First-principles data

AgScO2 (01-12)/GdInO3 (10-10) heterojunction by r2SCAN+rVV10 with HSE06 band edges (remark: 4f levels left out) => band offset VBM(AgScO2) − VBM(GdInO3) 1.10 eV, band offset CBM(AgScO2) − CBM(GdInO3) 1.09 eV
C2/c MgGeO3(110) on P-3m1 SrMg2As2(0001) by r2SCAN+rVV10 with HSE06 band edges => band offset VBM(MgGeO3) − VBM(SrMg2As2) -4.09 eV, band offset CBM(MgGeO3) − CBM(SrMg2As2) -1.36 eV
HgCdTe2 (100) [zincblende (110)]/Sr3SiO5 (101) heterojunction by r2SCAN+rVV10 with HSE06 band edges => band offset VBM(HgCdTe2) − VBM(Sr3SiO5) 1.95 eV, band offset CBM(HgCdTe2) − CBM(Sr3SiO5) -3.23 eV
Fm-3m CdF2(110) on Fddd Sc2Se3(001) by r2SCAN+rVV10 with HSE06 band edges => band offset VBM(CdF2) − VBM(Sc2Se3) -4.84 eV, band offset CBM(CdF2) − CBM(Sc2Se3) -0.861 eV
Cu2MgSiSe4 (010)/LaBr3 (10-10) heterojunction by r2SCAN+rVV10 with HSE06 band edges => band offset VBM(Cu2MgSiSe4) − VBM(LaBr3) 2.05 eV, band offset CBM(Cu2MgSiSe4) − CBM(LaBr3) -0.241 eV
Ga2AsP (100) [zincblende (110)]/CaS (100) heterojunction by r2SCAN+rVV10 with HSE06 band edges => band offset VBM(Ga2AsP) − VBM(CaS) 1.10 eV, band offset CBM(Ga2AsP) − CBM(CaS) -0.539 eV
BaNiO3 (10-10)/TiO2 (101) [P42/mnm] heterojunction by r2SCAN+rVV10 with HSE06 band edges => band offset VBM(BaNiO3) − VBM(TiO2) 0.0962 eV, band offset CBM(BaNiO3) − CBM(TiO2) -0.0815 eV
La2O2S (0001)/La3TaO7 (110) heterojunction by r2SCAN+rVV10 with HSE06 band edges => band offset VBM(La2O2S) − VBM(La3TaO7) 0.305 eV, band offset CBM(La2O2S) − CBM(La3TaO7) -0.540 eV
NaCl (100)/InGaP2 (100) [zincblende (110)] heterojunction, lattice match 2 by r2SCAN+rVV10 with HSE06 band edges => band offset VBM(NaCl) − VBM(InGaP2) -3.47 eV, band offset CBM(NaCl) − CBM(InGaP2) 1.44 eV
CsBr (110)/Ta3N5 (001) heterojunction by r2SCAN+rVV10 with HSE06 band edges => band offset VBM(CsBr) − VBM(Ta3N5) -1.92 eV, band offset CBM(CsBr) − CBM(Ta3N5) 1.42 eV
hexagonal MoS2 (0001)/Bi2Al4O9 (010) heterojunction by r2SCAN+rVV10 with HSE06 band edges => band offset VBM(MoS2) − VBM(Bi2Al4O9) 0.761 eV, band offset CBM(MoS2) − CBM(Bi2Al4O9) -1.65 eV
Ba2PdF6 (100)/SiC (100) [F-43m] heterojunction by r2SCAN+rVV10 with HSE06 band edges => band offset VBM(Ba2PdF6) − VBM(SiC) -1.52 eV, band offset CBM(Ba2PdF6) − CBM(SiC) 0.277 eV
SnF3 (100)/tetragonal GeO2 (100) heterojunction, lattice match 2 by r2SCAN+rVV10 with HSE06 band edges => band offset VBM(SnF3) − VBM(GeO2) 1.28 eV, band offset CBM(SnF3) − CBM(GeO2) 1.50 eV
AgCd2GaS4 (100)/SnO2 (110) heterojunction by r2SCAN+rVV10 with HSE06 band edges => band offset VBM(AgCd2GaS4) − VBM(SnO2) 2.10 eV, band offset CBM(AgCd2GaS4) − CBM(SnO2) 1.47 eV
R-3m Sr2NBr(10-14) on R-3m Sr2NI(10-14) by r2SCAN+rVV10 with HSE06 band edges => band offset VBM(Sr2NBr) − VBM(Sr2NI) -0.145 eV, band offset CBM(Sr2NBr) − CBM(Sr2NI) -0.0657 eV
Mg3P2 (110)/InP (110) heterojunction by r2SCAN+rVV10 with HSE06 band edges => band offset VBM(Mg3P2) − VBM(InP) -0.475 eV, band offset CBM(Mg3P2) − CBM(InP) 0.374 eV